{"formula": "m-HfO2 (111) slab in vacuum (P21/c, 6 cation layers)", "case": "bare, doped with 2 Y for Hf and 1 O vacancy per 49 Å² cell, dopants in the outermost cation layer", "xc": "r2SCAN on r2SCAN+rVV10 geometries", "remark": "the same calculation in r2SCAN+rVV10 missed its lab check", "segregation energy relative to the middle of the film (negative = favorable) [eV per Y]": -1.045}